crystal & symmetry & system & method & remark & result \\
\hline
AlIn$_2$As$_2$Sb & I$\bar{4}$m2, tetragonal & under 6 GPa & DFT-r2SCAN & - & change in volume -8.288 % \\
As$_2$SO$_6$ & C2/c, monoclinic & - & DFT (LDA) & - & mean electron effective mass 1.28 m_e \\
ordered Hg$_{0.4}$Zn$_{0.6}$S$_{0.6}$Te$_{0.4}$ & R3m, rhombohedral & - & PET-MAD-S 1.6 (machine-learned potential) & - & volume 25.5 Å³/atom \\
Ir$_2$HfSc$_2$ & P$\bar{3}$m1, trigonal & +2.25% uniaxial deformation along [11$\bar{2}$0] & DFT-HSE06 & without LO-TO splitting & highest zone-center phonon frequency 262 cm-1 \\
ordered Cd$_{0.2}$Hg$_{0.6}$Zn$_{0.2}$Se & Imm2, orthorhombic & - & Stillinger-Weber (force field) & without LO-TO splitting & highest zone-center phonon frequency 301 cm-1 \\
yttrium lutetium aluminum oxide Y$_{2}$LuAlO$_{6}$ & R$\bar{3}$, no. 148 & - & DFT-r2SCAN & - & mean electron effective mass 0.58 m_e \\
Cd$_2$MgS$_3$ & P$\bar{3}$m1, trigonal & -0.5% (0001) biaxial strain & PET-OMAD-S (machine-learned potential) & - & mean lattice thermal conductivity at 300 K 1.963 W/(m K); lattice thermal conductivity across the c axis at 300 K 2.029 W/(m K); lattice thermal conductivity along the c axis at 300 K 1.831 W/(m K); mean lattice thermal conductivity at 300 K with a single isotope of each element 1.971 W/(m K) \\
Ga$_3$CdCa & I$\bar{4}$m2, tetragonal & - & BEEF-vdW & - & formation energy -0.30 eV/atom \\
VNi$_2$Si$_3$ & P$\bar{4}$m2, tetragonal & - & DFT-HSE06 & - & calculated band gap 0.00 eV \\
ordered Ag$_2$SnSTe$_{1.5}$Se$_{0.5}$ & P1, triclinic & - & DFT-r2SCAN & - & lowest optical phonon at the zone centre (negative if imaginary) 23.83 cm⁻¹ \\
Bi2Ti4O11 & C2/m & -1% uniaxial strain along [010] & DFT-PBEsol & - & energy relative to the unstrained cell 0.904 meV/atom; uniaxial stress, positive in tension -2.379 GPa \\
Lu2AsBi & R-3m & +2.4% biaxial strain in the (0001) plane, other dimensions held & DFT-r2SCAN & without LO-TO splitting & highest zone-center phonon frequency 153 cm-1 \\
BiSn$_3$Cd$_3$As$_2$Sb$_3$ & Cm, monoclinic & - & r2SCAN+SOC & doubtful: it includes the strain energy of another functional's geometry & formation energy -0.07 eV/atom \\
ZrNi6Al & P4/mmm & at 4 GPa & r2SCAN+SOC & - & volume 11.6 Å³/atom \\
ordered Mg$_{0.25}$Zn$_{0.75}$Se$_{0.25}$S$_{0.5}$Te$_{0.25}$ & Amm2, orthorhombic & - & PET-MAD-S 1.6 (machine-learned potential) & - & volume 23.3 Å³/atom \\
AlBP$_2$ & P$\bar{4}$m2, tetragonal & under 8 GPa & PBEsol on HSE06 bands + SOC & - & hole mobility at 300 K (mean over directions) 522.0 cm²/(V s); hole mobility at 300 K (in the basal plane) 525.4 cm²/(V s) \\
VWC$_2$ & R$\bar{3}$m, rhombohedral & - & DFT-HSE06 & - & calculated band gap 0.00 eV \\
Mg$_2$SrH$_6$ & P4/mmm, tetragonal & - & MS2 & - & formation energy -0.45 eV/atom \\
V3Al & P4/mmm & - & DFT-PBEsol & - & volume 13.5 Å³/atom \\
Cd$_2$PbRb$_2$S$_4$ & C2/m, monoclinic & - & HLE17 & doubtful & hole mass (harmonic mean over directions) 1.480 m_e \\
SnZnZrAg & Pmmm, orthorhombic & - & DFT-PBEsol & - & formation energy -0.34 eV/atom \\
Cs2S & Fm-3m & - & DFT-HSE06 & - & calculated band gap 2.87 eV \\
chromium tetraboride & Immm, orthorhombic & +1.6% (001) biaxial strain & vdW-DF3-opt1 & - & density of states within about 0.2 eV of the Fermi level 0.135 states/eV per atom; energy relative to the unstrained cell 7.259 meV/atom; mean in-plane stress, positive in tension 9.559 GPa \\
AgPtZn$_2$ & P4/mmm, tetragonal & - & DFT-PBEsol & - & density of states within about 0.2 eV of the Fermi level 0.279 states/eV per atom; elastic constant C11 253.5 GPa; elastic constant C12 73.36 GPa; elastic constant C13 133.6 GPa; elastic constant C33 239.5 GPa; elastic constant C44 68.93 GPa \\